DFT-r2SCAN gives the (101) surface of moganite (SiO2) (C2/c) (remark: may be polar) a surface energy γ of 2.29 J/m². Experimentally, SiO2 (amorphous) has a mean surface energy of 0.259 J/m² (296 K, surface enthalpy, dried precipitated silica gel, heat of solution calorimetry).
DD-r2SCANH with spin-orbit coupling gives triclinic Cs$_3$CuO$_{24}$U$_4$V$_4$ (P1) a computed E$_{gap}$ of 2.94 eV.
DFT-r2SCAN predicts that calcite-type BInO$_3$ has a computed E$_{gap}$ of 3.58 eV. Experiment gives BInO3 (R-3c) a band gap of 5.3 eV (calcite type, powder).
DFT-r2SCAN predicts that CsPt2Sn3 (P-3m1) has a computed E$_{gap}$ of 0.00 eV.